sulvanite NbCu3Te4 (space group P-43m, cubic) by hybrid DFT (HSE06) -> calculated min. direct gap 2.02 eV
PtZn2Te2I4 (space group P-3m1, trigonal) by hybrid DFT (HSE06) -> calculated min. direct gap 1.34 eV